DFT results

Compound, Space group, Case, Theory, Remark, Result
ordered Hf0.5Ti0.5NiCuGa, P-4m2, "neutral hafnium vacancy, supercell of 32 atoms", HSE06, -, electronic density of states near the Fermi level (within about 0.4 eV) 0.334 states/eV per atom
Ba2CoPtO6, I4/mmm, -, PBEsol, not the ground state, lattice parameter a 5.624 Å; lattice constant c 7.969 Å
Pd8Zn3P2 (1 1 0), Cmmm, film 13.0 angstroms in thickness, r2SCAN, -, average nearest-neighbour interatomic distance 2.439 Å; slab thickness between the outermost nuclei 11.29 Å; minimum atomic pair distance r_min 2.328 Å
Ba3MgAg3, P-1, "neutral barium vacancy (7-fold site), 28-atom host supercell, chemical potentials taken from the elemental phases", r2SCAN, -, energy of formation 1.7 eV
ScPtIn2 (0 0 1), Cmcm, film 11.4 angstroms in thickness, HSE06, -, electronic density of states near the Fermi level (within about 0.2 eV) 0.443 states/eV per atom
Ag2BiSbSe4, Imma, "(110) surface, 8.6 Å film", PBEsol, doubtful, work function φ 4.3 eV
ordered NbAs0.25P0.75, Cm, -, HSE06, -, electronic density of states near the Fermi level (within about 0.4 eV) 0.152 states/eV per atom
Ca3MgIn12, P4/mmm, "neutral Ca vacancy (site 1 of 2), 32-atom cell, from the pure elements", HSE06, doubtful: it includes the strain energy of another functional's geometry, energy of formation 1.8 eV
V2MoAu, P4/nmm, "(001) surface, 12.3 Å film", PET-OMat-S (machine-learned potential), -, surface energy γ 1.1 J m⁻²
PdTi2Ge2, P4/mbm, -, PBEsol, -, ΔEf -0.7 eV per atom
TiCrMnAl, F-43m, -, r2SCAN, doubtful, ΔEf -0.2 eV per atom
SrCa2Ga2, P4/mbm, "neutral gallium vacancy, supercell of 30 atoms", r2SCAN, -, electronic density of states near the Fermi level (within about 0.4 eV) 0.744 states/eV per atom
V4Ru4Ni5, I4/m, -, PET-OMat-S (machine-learned potential), -, G_VRH 85.07 GPa; E_VRH 225.6 GPa; C11 292.1 GPa; C12 180.2 GPa; C13 179.4 GPa; C33 283.2 GPa
Ba2AgSbO6, I4/m, -, LAK, -, ΔEf -2.0 eV per atom
RbK2H2F, I4/mmm, "neutral Rb-on-K antisite, 30-atom cell, from the pure elements", r2SCAN, -, energy of formation 0.1 eV
Ge2Si3C3, Pm, "Ga substituting for Ge (site 2 of 2), 1 in 8", r2SCAN+SOC, -, electronic density of states near the Fermi level (within about 0.4 eV) 0.119 states/eV per atom